Calculations on Si at the Σ3 (111)[1-10] symmetric tilt grain boundary (coherent twin) in fcc Rh (substituting for Rh, 5.33 solute atoms per nm²) with LAK + Landauer transport (remark: the same calculation in r2SCAN missed its lab check on pure metals' clean boundaries; may not be converged) yield a specific resistance added to the clean boundary's of 0.312 fΩ m², a specific resistance of 0.379 fΩ m², a mean electron reflection probability of 45.8 % and a Landauer conductance per area of 1.208 ×10¹⁵ S/m². With LAK + Landauer transport, we obtain for Cl solute at the Σ9 (114)[1-10] STGB in bcc Mo (interstitial, 4.75 solute atoms/nm²) (remark: the same calculation in r2SCAN missed its lab check on pure metals' clean boundaries; the solute changed the boundary's structure) a specific resistance added to the clean boundary's of 0.255 fΩ m², a specific resistance of 1.21 fΩ m², a mean electron reflection probability of 58.9 % and a Landauer conductance per area of 0.4867 ×10¹⁵ S/m². Calculations on C at the asymmetric 70° grain boundary (10 -6 -4 1)/(8 -6 -2 -9) in hcp Ru (lowest arrangement found, 3.97 solute atoms per nm²) with r2SCAN + Landauer transport (remark: this method missed its lab check on pure metals' clean boundaries; the solute changed the boundary's structure) yield a specific resistance added to the clean boundary's of 0.018 fΩ m², a specific resistance of 0.778 fΩ m², a mean electron reflection probability (incident from the (10 -6 -4 1) grain) of 52.2 %, a mean electron reflection probability (incident from the (8 -6 -2 -9) grain) of 58.0 % and a Landauer conductance per area of 0.7084 ×10¹⁵ S/m². Calculations on phosphorus on the Al sublattice at the Σ3 (112)[1-10] symmetric tilt grain boundary in NiAl with the CsCl structure (segregant areal density 4.98 nm^-2) with LAK + Landauer transport (remark: the same calculation in r2SCAN missed its lab check on pure metals' clean boundaries; may not be converged) yield a specific resistance added to the clean boundary's of 0.283 fΩ m², a specific resistance of 0.589 fΩ m², a mean electron reflection probability of 38.1 % and a Landauer conductance per area of 0.6460 ×10¹⁵ S/m². Calculations on Cl solute at the Σ9 (221)[1-10] STGB in fcc Cu (substitutional at Cu site, 5.21 solute atoms/nm²) with PBEsol + Landauer transport (remark: the same calculation in r2SCAN missed its lab check on pure metals' clean boundaries; the solute changed the boundary's structure) yield a specific resistance added to the clean boundary's of 0.639 fΩ m², a specific resistance of 0.885 fΩ m², a mean electron reflection probability of 50.2 % and a Landauer conductance per area of 0.5678 ×10¹⁵ S/m².